DFT results

* Ti6GaGe in P-6m2, (0001) slab: RPBE (remark: on the Ti3Ga side of (0001), O next to Ti, H to Ga and Ti) RPBE activation energy for H2O* dissociation 0.20 eV, DFT-RPBE transition state energy for dissociative chemisorption of H2O -0.28 eV, RPBE dissociative adsorption energy of H2O (adjacent fragments) -2.02 eV
* YIrGe2 in Immm, (103) slab: RPBE (remark: on (103), O next to Y, H to Ir and Y) RPBE activation energy for H2O* dissociation 0.47 eV, DFT-RPBE transition state energy for dissociative chemisorption of H2O -0.24 eV
* rock-salt HfN in Fm-3m, (100) surface: RPBE (remark: on (100), O next to Hf, H to Hf and N) RPBE activation energy for H2O* dissociation 0.41 eV, DFT-RPBE transition state energy for dissociative chemisorption of H2O -0.034 eV
* face-centered cubic Li, (100) slab: RPBE (remark: on (100)) RPBE activation energy for H2O* dissociation 0.31 eV, DFT-RPBE transition state energy for dissociative chemisorption of H2O -0.182 eV, RPBE dissociative adsorption energy of H2O (adjacent fragments) -2.64 eV